Computed values

Mg$_2$RhAg (P4/mmm) | r²SCAN | interband ε2 (3 eV): 9.4 | interband ε2 (5 eV): 3.0